## a-InGaZnO4 obtained at a quenching rate of 3 K ps⁻¹, Zn atom (neighbours O at 1.95, 1.95, 1.96 and 2.00 Å; nearest metal In at 3.00 Å; 4.76 Å from the defect) at an O vacancy (charge +1; the missing O was bonded to 2 Ga and 1 Zn; nearest metals Ga at 1.8 Å, Zn at 2.0 Å, Ga at 2.6 Å, Ga at 3.0 Å and Zn at 3.5 Å)
LAK on r2SCAN geometries results
remark: a learned potential made the glass; this form is never the stable one in HSE06
l = 0 component of the spin population in the atom's PAW augmentation sphere: 0.003 electrons
p-orbital spin population in the atom's PAW sphere: 0.003 electrons
atomic d spin population ρd within the PAW radius: 0.004 electrons